{"compound": "clean Ge(001)-2×1", "system": "reaction Si3H8(g) → Si3H7* + H* (dissociative adsorption) at the two atoms of one dimer (bare Ge and bare Ge), 2.56 nm² cell", "method": "RPBE//r2SCAN+rVV10", "remark": "r2SCAN+rVV10 missed its lab check on barriers", "Ea from the adsorbed state [eV]": 0.33, "relative energy of the transition state (zero = separated reactants) [eV]": 0.82, "Ea,rev [eV]": 1.46, "overall energy barrier (largest rise from any state to a later one) [eV]": 0.82}
{"compound": "(101) face of α-cristobalite (SiO2) bearing 4.9 single silanols (≡Si–OH) per square nanometre", "system": "reaction O-SiH2(NEt2)* + H2 → O-SiH3* + HNEt2 (co-reactant's ligand exchange; following O-H* + SiH2(NEt2)2 → O-SiH2(NEt2)* + HNEt2; the grafted Si is bonded to one O of the surface), 1.63 nm² cell", "method": "RPBE//r2SCAN+rVV10", "remark": "r2SCAN+rVV10 missed its lab check on barriers; a lower path may exist", "activation energy Ea measured from the adsorbed state [eV]": 1.86, "transition state energy ETS referenced to the non-interacting reactants [eV]": 1.96, "reverse activation barrier Ea,r with respect to the adsorbed products [eV]": 1.41, "overall barrier for reaction and desorption, taken as the largest uphill energy difference from any earlier to any later state [eV]": 1.96}
{"compound": "dimerized Si(100)-(2×1), θ(H) = 1 ML, one H on every dimer atom", "system": "reaction Si-H* + CoCp2 → Si-C5H5* + CoH(C5H5) (ligand's swap with surface hydrogen), 1.18 nm² cell", "method": "RPBE//r2SCAN+rVV10", "remark": "not checked against measurements; a spin crossing wasn't calculated", "Ea from the adsorbed state [eV]": 1.97, "relative energy of the transition state (zero = separated reactants) [eV]": 2.25, "back-reaction barrier (largest minimum-to-saddle climb) [eV]": 0.81, "energetic span of the reaction path, desorption included (largest rise from any state to a later one) [eV]": 2.28}
{"compound": "chlorinated (110) surface of rutile TiO2 bearing 2.6 Cl/nm² at terminal sites and 2.6 Cl/nm² at bridging sites", "system": "etch step *TiCl2 + HCl(g) → *TiCl2-Cl + H (on 1 O), where Cl is shared with Ti (HCl splitting its H-Cl bond), at a site where one Ti atom starts bonded to O at 1.83, O at 1.84, O at 1.96, O at 2.01, Cl at 2.47, Cl at 2.50 Å, 1.15 nm² cell", "method": "ωB97M-V//r2SCAN+rVV10", "remark": "not checked against measurements; a higher saddle may lie on the way; includes the strain of a crowded layer; sensitive to the slab's thickness; the saddle covers only a later part of the step", "Ea from the adsorbed state [eV]": 1.35, "apparent activation barrier relative to the separated reactants [eV]": 0.78, "overall barrier (largest rise from any state to a later one) [eV]": 1.35}